HSE06 run on alpha-aluminium oxide (R-3c), N–N defect pair (NO–NO), charge -1, spin 1/2, about C1 symmetry, nucleus: N with 4 Al at 1.84 to 1.99 Å, part of the defect, 2.61 Å from the atom with the most spin finished: l = 1 component of the spin population in the atom's PAW sphere = 0.179 electrons
HSE06 run on bixbyite In2O3 (Ia-3), interstitial O, charge -1, spin 1/2, about C1 symmetry, nucleus: O with 4 In at 2.10 to 2.42 Å and 1 O at 2.23 Å, 2.23 Å from the atom with the most spin (remark: this charge is never the stable one) finished: l = 1 component of the spin population in the atom's PAW sphere = 0.228 electrons
HSE06 run on α-quartz SiO2 (P3221), Ga on Si's site, charge 0, spin 1/2, about C1 symmetry, nucleus: O with 1 Si at 1.69 Å and 1 Ga at 2.00 Å, with the most spin (remark: HSE06, which gave the structure, may spread the hole too far) finished: l = 1 component of the spin population in the atom's PAW sphere = 0.680 electrons
HSE06 run on ordered Hf0.5Zr0.5O2 (Pc), Hf monovacancy (VHf), polar orthorhombic phase, Hf and Zr in alternate (001) planes, charge -3, spin 1/2, about C1 symmetry, nucleus: O with 2 Zr at 2.15 to 2.31 Å, 2 Hf at 2.16 to 2.26 Å and 1 O at 2.20 Å, 2.2 Å from the atom with the most spin (remark: this charge is never the stable one) finished: l = 1 component of the spin population in the atom's PAW sphere = 0.150 electrons
HSE06 run on baddeleyite-type hafnium dioxide, La substitutional on Hf (LaHf), charge 0, spin 1/2, about C1 symmetry, nucleus: O with 2 Hf at 2.04 to 2.10 Å, 1 O at 2.10 Å and 1 La at 2.36 Å, with the most spin finished: l = 1 component of the spin population in the atom's PAW sphere = 0.426 electrons
HSE06 run on rutile titania, Fe substitutional on Ti (FeTi), charge +1, spin 3/2, about C2v symmetry, nucleus: O with 1 Fe at 1.77 Å and 2 Ti at 2.11 Å, 1.77 Å from the atom with the most spin (remark: this charge is never the stable one; the ground state is unsure) finished: l = 1 component of the spin population in the atom's PAW sphere = 0.020 electrons
HSE06 run on beta-trisilicon tetranitride, Si monovacancy (VSi), charge -3, spin 1/2, about Cs symmetry, nucleus: N with 3 Si at 1.72 to 1.78 Å, 2.83 Å from the atom with the most spin finished: l = 1 component of the spin population in the atom's PAW sphere = 0.009 electrons
HSE06 run on BN (F-43m), C on B's site, charge 0, spin 1/2, about C3v symmetry, nucleus: N with 1 C at 1.46 Å and 3 B at 1.56 to 1.60 Å, 1.46 Å from the atom with the most spin, mean of 3 alike (remark: this charge is never the stable one) finished: l = 1 component of the spin population in the atom's PAW sphere = -0.011 electrons
HSE06 run on monoclinic zirconium oxide, O monovacancy (VO), charge +1, spin 1/2, on the O site with 3 Zr at a mean 2.09 Å, about C1 symmetry, nucleus: O with 4 Zr at 2.12 to 2.36 Å, 4.43 Å from the atom with the most spin finished: l = 1 component of the spin population in the atom's PAW sphere = 0.011 electrons
HSE06 run on InGaZnO4 (indium gallium zinc oxide) (P2/m), zinc divacancy (VZn–VZn), Ga and Zn ordered in rows, charge -1, spin 1/2, about C1 symmetry, nucleus: O with 1 O at 1.31 Å and 1 Ga at 2.00 Å, 1.31 Å from the atom with the most spin finished: l = 1 component of the spin population in the atom's PAW sphere = 0.385 electrons
HSE06 run on sinoite (disilicon dinitride oxide), Cu substitutional on Si (CuSi), charge -2, spin 1/2, about C1 symmetry, nucleus: N with 2 Si at 1.65 Å and 1 Cu at 1.96 Å, 1.96 Å from the atom with the most spin finished: l = 1 component of the spin population in the atom's PAW sphere = 0.040 electrons
HSE06 run on hexagonal gallium(III) nitride, F–O defect pair (F_i–O_N), charge +1, spin 1/2, about C1 symmetry, nucleus: N with 3 Ga at 1.89 to 1.95 Å, with the most spin (remark: this charge is never the stable one) finished: l = 1 component of the spin population in the atom's PAW sphere = 0.544 electrons
HSE06 run on wurtzite zinc(II) oxide, vacancy–Cu defect pair (VZn–CuZn), charge 0, spin 3/2, about C1 symmetry, nucleus: O with 1 Cu at 1.82 Å and 2 Zn at 1.95 Å, 1.82 Å from the atom with the most spin (remark: sensitive to the k-mesh) finished: l = 1 component of the spin population in the atom's PAW sphere = 0.371 electrons
HSE06 run on beta-gallia (C2/m), vacancy–N defect pair (VO–NO), charge +2, spin 1/2, on the O site with 4 Ga at a mean 2.01 Å and the O site with 3 Ga at a mean 1.87 Å, about C1 symmetry, nucleus: O with 3 Ga at 1.84 to 1.96 Å, 2.96 Å from the atom with the most spin finished: l = 1 component of the spin population in the atom's PAW sphere = 0.019 electrons
HSE06 run on HfSiO4 (hafnium orthosilicate) (I4_1/amd), B substitutional on Si (BSi), charge +1, spin 1, about C2v symmetry, nucleus: O with 1 B at 1.41 Å and 2 Hf at 2.17 to 2.28 Å, 2.46 Å from the atom with the most spin, mean of 2 alike (remark: a lower, rearranged state exists) finished: l = 1 component of the spin population in the atom's PAW sphere = 0.090 electrons